Calculated properties

Calculations on monoclinic MgPb₂I₆ in No. 12 with HSE06+D3 yield a theoretical energy band gap of 3.2 eV.
Calculations on the (010) surface of monoclinic Sb₃Te₂Se₂ in No. 12 (10.7 Å film) with HSE06 (remark: doubtful: it includes the strain energy of another functional's geometry) yield a surface energy σ of 0.2 J m-2.
Calculations on neutral antisite Pt on the Zr sublattice in hexagonal Zr₃Ti₂Pt₃ in No. 193 (32-atom cell) with PBEsol yield a density of electronic states g(E) within roughly 0.4 eV on either side of the Fermi level of 1.003 states/eV per atom.
Calculations on the (101) surface of tetragonal Hf₂IrCo₂ in No. 127 (9.1 Å film) with r2SCAN (remark: doubtful) yield a density of electronic states g(E) within roughly 0.2 eV on either side of the Fermi level of 0.800 states/eV per atom.
Calculations on monoclinic BaCoTe₂O₈ in No. 12 with HISS yield a maximum site-projected spin moment of 2.709 μ_B.
With PBEsol, we obtain for a Pt dopant on an Au site (site 1 of 2) in tetragonal Pd₁₂Au₃Sb in No. 123 (1 in 6) an energy of substitution of 0.2 eV.
With rMS-RPBEl, we obtain for the (100) surface of orthorhombic CsNaPtAs₂ in No. 63 (13.6 Å film) a VBM depth below vacuum of 2.4 eV.
With PBEsol, we obtain for a neutral vacancy on the Cs sublattice in monoclinic Cs₂Li₂ThSe₄ in No. 12 (27-atom cell, from the pure elements) a ΔEf of 3.3 eV.
Calculations on a Cd dopant on an Au site in rhombohedral Au₂Sn₃ in No. 167 (1 in 12) with PBEsol yield an energy of substitution of 0.7 eV.
With TASK, we obtain for the (010) surface of orthorhombic TaRhP in No. 62 (5.6 Å film) a density of electronic states g(E) within roughly 0.2 eV on either side of the Fermi level of 0.556 states/eV per atom.
With r2SCAN, we obtain for a Pt dopant on an Ir site (next to 6 Hf, 4 Ir and 2 Mg) in monoclinic MgHf₅Ir₆ in No. 12 (1 in 12) an energy of substitution of 0.1 eV.
Calculations on Os2PO5 in I41/amd with MACE-MPA-0 (machine-learned potential) yield a cell volume per atom of 12 Å3/atom.
Calculations on monoclinic Ru₂Co₃Ni₂ in No. 8 with PBEsol yield a density of electronic states g(E) within roughly 0.4 eV on either side of the Fermi level of 1.438 states/eV per atom, a spin polarization near the Fermi level of -13.16 % and a maximum site-projected spin moment of 1.257 μ_B.
With SOGGA11, we obtain for chalcopyrite zinc tin diarsenide a single-crystal elastic constant C44 of 33.92 GPa, a VRH Poisson's ratio of 0.322, a vL (polycrystal) of 4.173 km/s, a vt (polycrystal) of 2.138 km/s and an elastic-constant Debye temperature TD of 242.3 K. Experimentally, it has a transverse speed of sound of 2.49 km/s and a Debye temperature of 271.1 K (extrapolated to 0 K).
With SOGGA, we obtain for neutral antisite Ru on the Ga sublattice in trigonal Sc₃RuCo₂Ga₃ in No. 157 (27-atom cell) a density of electronic states g(E) within roughly 0.4 eV on either side of the Fermi level of 0.853 states/eV per atom, a spin polarization near the Fermi level of -5.79 %, a M_tot per cell of 1.998 μ_B and a maximum site-projected spin moment of 0.501 μ_B.
With HSE12s, we obtain for trigonal Li₂PtBr₆ in No. 162 an electron band mass of 1.76 m_e.
Calculations on neutral antisite Ge on the Se sublattice in monoclinic PtGeS₂Se in No. 12 (30-atom cell, from the pure elements) with LDA (remark: doubtful: it includes the strain energy of another functional's geometry) yield a ΔEf of 1.5 eV.
With PBEsol, we obtain for a (110) thin film of Co₂AlSi (about 8 Å thick (on the ordered crystal's own axes), with In for the outermost Al) (remark: doubtful) a spin polarization near the Fermi level of -12.06 %.
With PBEsol, we obtain for UOS in P4/nmm an a-axis lattice constant of 3.740 Å, a length of lattice vector c of 6.620 Å, a calculated density of 10.26 g/cm3, an average nearest-neighbor distance ⟨dNN⟩ of 2.486 Å and a closest atom–atom distance of 2.301 Å. Measurements on it find a = 3.84, c = 6.68 Å (PbFCl type) and a density of 9.6 g/cm³ (X-ray).
Calculations on the (100) surface of Ca2Al3 in Fdd2 (5.1 Å film) with PBEsol yield a surface energy σ of 0.9 J m-2.
Calculations on neutral H in an interstitial position in orthorhombic RbO₄Br in No. 62 (48-atom cell, from the pure elements) with MS0 (remark: doubtful: it includes the strain energy of another functional's geometry) yield a ΔEf of -0.7 eV.
With PBEsol, we obtain for hexagonal ZrZn₃ in No. 194 a theoretical energy band gap of 0.0 eV.
Calculations on the (110) surface of cubic Rb₃RhH₆ in No. 225 (12.2 Å film) with HSE06 yield a surface energy σ of 0.3 J m-2.
Calculations on rhombohedral Y₃Se₂ in No. 167 with HSE06 yield a theoretical energy band gap of 0.0 eV.
With MS-B86bl, we obtain for a neutral vacancy on the Ge sublattice in cubic SnPtGe in No. 216 (24-atom cell) a density of electronic states g(E) within roughly 0.4 eV on either side of the Fermi level of 0.347 states/eV per atom.
Calculations on a Pt dopant on an Au site (3-fold site) in monoclinic Sr₃Au₄Al₂ in No. 12 (1 in 12) with M06-SX yield a density of electronic states g(E) within roughly 0.4 eV on either side of the Fermi level of 0.391 states/eV per atom.
Calculations on hexagonal CaZnGe in No. 187 with vdW-DF3-opt2 yield a density of electronic states g(E) within roughly 0.2 eV on either side of the Fermi level of 0.268 states/eV per atom.
With optB86b-vdW, we obtain for In substituting for Ga in GaAl3N2P2 in P3m1 (1 in 4) a theoretical HOMO-LUMO gap of 0.000 eV.
With r2SCAN, we obtain for the (110) surface of cubic ScAgZn₂ in No. 216 (11.3 Å film) a surface energy σ of 1.3 J m-2.
With PBEsol, we obtain for neutral antisite Si on the C sublattice (next to 3 Si and 1 Sn) in trigonal SnSi₄C₃Ge₂ in No. 156 (30-atom cell) a density of electronic states g(E) within roughly 0.4 eV on either side of the Fermi level of 0.181 states/eV per atom.
With PBEsol, we obtain for a F dopant on an O site (6-fold site) in monoclinic Li₃BiO₄ in No. 13 (12.5% F) (remark: doubtful: the moment doesn't fit the electron count, so bands are partly filled on this k-mesh) a M_tot per cell of 0.820 μ_B and a maximum site-projected spin moment of 0.175 μ_B.
Calculations on the (110) surface of PdAu2Sn2Sb2 in C2/m (11.8 Å film) with AM05 yield an E_vac − EF of 4.3 eV.